Computed values

Crystal  Space group  System  Method  Result
titanium molybdenum germanide (TiMo2Ge)  Fm-3m  (311) facet  DFT-PBEsol  electron work function 3.98 eV
Al25Si4  I-43m  -  DFT (r2SCAN)  root mean square Fermi velocity 7.44 10⁵ m/s; a-axis plasma energy ħω_p 5.95 eV; plasma frequency ωp along b 5.95 eV; c-axis plasma frequency 5.95 eV
gadolinium ruthenium nitride (Gd3RuN4)  Pmmm  -  DFT (r2SCAN)  mean atomic volume 14.1 Å^3/atom
K5Te  Pmmn  (001) surface  DFT (r2SCAN)  electron work function 1.90 eV